Simulation summary

formula	space group	method	avg. NN distance at the Sc site (2 neighbors) [Å]
LaTi2ScO6	Cm	DFT-PBEsol	2.102